DFT results

Calculations on Hf2OsIn in P4/mmm, #123 with r²SCAN yield a density of 14.01 g/cm³, a mean distance to the nearest neighbour of 2.872 Å, a lattice constant a of 3.143 Å, a lattice constant c of 7.941 Å and a mean distance from the Os site to its 8 nearest neighbours of 2.781 Å. Calculations on AsInS2 in R3m, #160 with HSE yield a density of 4.454 g/cm³, a mean distance to the nearest neighbour of 2.615 Å, a lattice constant a of 3.665 Å, a lattice constant c of 24.41 Å and a mean distance from the As site to its 6 nearest neighbours of 2.577 Å. Calculations on Pb2STe in R3m (R3m order with 38% unlike pairs) with HSE yield a density of 7.871 g/cm³, a mean distance to the nearest neighbour of 3.079 Å, a lattice constant a of 4.407 Å and a lattice constant c of 86.42 Å. Calculations on La3Pd2Ge2 in Immm with r²SCAN yield a density of 7.207 g/cm³, a mean distance to the nearest neighbour of 2.806 Å, a lattice constant a of 4.311 Å, a lattice constant b of 4.497 Å, a lattice constant c of 18.42 Å and a mean distance from the Pd site to its 3 nearest neighbours of 2.614 Å. With r²SCAN, we obtain for PtIn4 in Im-3m, #229 a density of 8.654 g/cm³, a mean distance to the nearest neighbour of 2.732 Å, a lattice constant a of 6.309 Å and a mean distance from the Pt site to its 8 nearest neighbours of 2.732 Å. Calculations on Cr3Co in Pm-3n, #223 (+1.6% strain applied along the [001] axis) with GGA-PBEsol yield a density of 8.127 g/cm³, a mean distance to the nearest neighbour of 2.280 Å, a shortest distance from Co to its first shell of neighbours of 2.471 Å, a longest distance from Co to its first shell of neighbours of 2.506 Å and a mean transverse strain of -0.369 %. Calculations on TiMn4Mo5 in P4/mmm, #123 with r²SCAN (remark: doubtful) yield a density of 8.579 g/cm³, a mean distance to the nearest neighbour of 2.645 Å, a lattice constant a of 3.058 Å, a lattice constant c of 15.47 Å and a mean distance from the Ti site to its 8 nearest neighbours of 2.718 Å. With GGA-PBEsol, we obtain for Fe3RhSi4 in R3, #146 a density of 7.028 g/cm³, a mean distance to the nearest neighbour of 2.289 Å, a lattice constant a of 6.330 Å, a lattice constant c of 7.818 Å and a mean distance from the Rh site to its 13 nearest neighbours of 2.586 Å. With r²SCAN, we obtain for La3Cu2Sn4 in C2/m a density of 7.028 g/cm³, a mean distance to the nearest neighbour of 2.779 Å, a lattice constant a of 11.94 Å, a lattice constant b of 4.576 Å, a lattice constant c of 9.005 Å and a β of the conventional cell of 101.9 °. With GGA-PBEsol, we obtain for PrPtPdIn in P63mc, #186 a density of 11.33 g/cm³, a mean distance to the nearest neighbour of 2.818 Å, a lattice constant a of 4.583 Å, a lattice constant c of 8.982 Å and a mean distance from the Pr site to its 8 nearest neighbours of 3.025 Å. With HSE, we obtain for Na4GaCl5 in C2/m, #12 a density of 2.369 g/cm³, a mean distance to the nearest neighbour of 2.831 Å, a lattice constant a of 13.52 Å, a lattice constant b of 4.041 Å, a lattice constant c of 10.01 Å and a β of the conventional cell of 119.7 °. Calculations on ordered Cs0.5K0.5GeAs in P3m1, #156 with r²SCAN yield a density of 4.416 g/cm³, a mean distance to the nearest neighbour of 2.859 Å, a lattice constant a of 3.949 Å, a lattice constant c of 13.00 Å and a mean distance from the Ge site to its 3 nearest neighbours of 2.567 Å. With r²SCAN, we obtain for Ti6IrCu in I4/mmm a density of 7.133 g/cm³, a mean distance to the nearest neighbour of 2.708 Å, a lattice constant a of 4.290 Å, a lattice constant c of 13.74 Å and a mean distance from the Ir site to its 8 nearest neighbours of 2.668 Å. With r²SCAN, we obtain for CuAl6Sb2 in P-62m, #189 a density of 4.475 g/cm³, a mean distance to the nearest neighbour of 2.589 Å, a lattice constant a of 7.134 Å, a lattice constant c of 3.949 Å and a mean distance from the Al site to its first shell of neighbours of 2.945 Å. Calculations on NbCo2Ag in P4/mmm, #123 (P4/mmm ordered phase, 67% dissimilar pairs) with r²SCAN yield a density of 9.890 g/cm³ and a mean distance to the nearest neighbour of 2.609 Å. Calculations on EuGaPb in P63/mmc, #194 with GGA-PBEsol yield a density of 8.988 g/cm³, a mean distance to the nearest neighbour of 2.938 Å, a lattice constant a of 4.621 Å, a lattice constant c of 17.14 Å and a mean distance from the Pb site to its 3 nearest neighbours of 2.830 Å. Calculations on H3Te2 in P1, #1 with rev-vdW-DF2 yield a density of 4.207 g/cm³, a mean distance to the nearest neighbour of 1.701 Å, a lattice constant a of 4.649 Å, a lattice constant b of 7.045 Å and a mean distance from the Te site to its first shell of neighbours of 1.701 Å. Calculations on HgIn2PbI3Cl in P-1 (P1 order with 47% unlike pairs) with r²SCAN yield a density of 5.875 g/cm³, a mean distance to the nearest neighbour of 3.139 Å, a lattice constant a of 7.225 Å, a lattice constant b of 9.112 Å and a lattice constant c of 10.27 Å. Calculations on Ti2MoSi2 in P4/mbm with r²SCAN yield a density of 5.582 g/cm³, a mean distance to the nearest neighbour of 2.470 Å, a lattice constant a of 6.513 Å, a lattice constant c of 3.476 Å and a mean distance from the Ti site to its 6 nearest neighbours of 2.599 Å. With GGA-PBEsol, we obtain for Mg2VPN4 in Fmm2 a density of 3.509 g/cm³, a mean distance to the nearest neighbour of 1.806 Å, a lattice constant a of 6.253 Å, a lattice constant b of 6.256 Å, a lattice constant c of 9.026 Å and a mean distance from the V site to its 4 nearest neighbours of 1.954 Å. With GGA-PBEsol, we obtain for HgSiSe in P21/m, #11 a density of 7.745 g/cm³, a mean distance to the nearest neighbour of 2.565 Å, a lattice constant a of 3.790 Å, a lattice constant b of 3.790 Å, a lattice constant c of 9.183 Å and a β of the conventional cell of 90.03 °. With r²SCAN, we obtain for Sr2Ni4GeP3 in Amm2, #38 a density of 5.642 g/cm³, a mean distance to the nearest neighbour of 2.432 Å, a lattice constant a of 5.582 Å, a lattice constant b of 5.740 Å, a lattice constant c of 10.57 Å and a mean distance from the Ni site to its 4 nearest neighbours of 2.264 Å. With r²SCAN, we obtain for TiNi3SiGe in P-6m2 a density of 7.223 g/cm³, a mean distance to the nearest neighbour of 2.412 Å, a lattice constant a of 4.148 Å, a lattice constant c of 5.009 Å and a mean distance from the Ti site to its 11 nearest neighbours of 2.590 Å. With HSE, we obtain for Fr2NiF6 in Fm-3m, #225 (+0.75% biaxial strain parallel to (001)) a density of 5.246 g/cm³, a mean distance to the nearest neighbour of 2.116 Å, a shortest distance from F to its first shell of neighbours of 1.779 Å and a longest distance from F to its first shell of neighbours of 1.779 Å. With r²SCAN, we obtain for BaLa2FeS5 in I4/mcm, #140 (ferromagnetic (101) planes stacked antiferromagnetically) a density of 4.813 g/cm³ and a mean distance to the nearest neighbour of 2.607 Å. With GGA-PBEsol, we obtain for Ni7Zn3 in C2/m a density of 9.137 g/cm³, a mean distance to the nearest neighbour of 2.455 Å, a lattice constant a of 12.73 Å, a lattice constant b of 3.589 Å, a lattice constant c of 4.972 Å and a β of the conventional cell of 103.8 °. With HSE, we obtain for MgCdZnPbS4 in I-4 a density of 4.409 g/cm³, a mean distance to the nearest neighbour of 2.459 Å, a lattice constant a of 5.990 Å, a lattice constant c of 11.29 Å and a mean distance from the Pb site to its 4 nearest neighbours of 2.830 Å. Calculations on InB4NP4 in R3m, #160 with r²SCAN yield a density of 3.822 g/cm³, a mean distance to the nearest neighbour of 1.908 Å, a lattice constant a of 3.044 Å, a lattice constant c of 48.07 Å and a mean distance from the In site to its 4 nearest neighbours of 2.954 Å. With r²SCAN, we obtain for Li4TeO5 in I4/m, #87 a density of 4.261 g/cm³, a mean distance to the nearest neighbour of 1.945 Å, a lattice constant a of 6.770 Å, a lattice constant c of 4.002 Å and a mean distance from the Li site to its 6 nearest neighbours of 2.148 Å. With r²SCAN, we obtain for LuPt2Al in Fm-3m, #225 a density of 14.34 g/cm³, a mean distance to the nearest neighbour of 2.813 Å, a lattice constant a of 6.497 Å and a mean distance from the Lu site to its 8 nearest neighbours of 2.813 Å. Calculations on La2TiAlSe6 in Fm-3m with r²SCAN yield a density of 5.710 g/cm³, a mean distance to the nearest neighbour of 2.654 Å, a lattice constant a of 9.870 Å and a mean distance from the Ti site to its 6 nearest neighbours of 2.497 Å. Calculations on Y2ZnMnO6 in C2/m, #12 (ferromagnetic (001) planes stacked antiferromagnetically) with GGA-PBEsol yield a density of 5.997 g/cm³ and a mean distance to the nearest neighbour of 1.964 Å.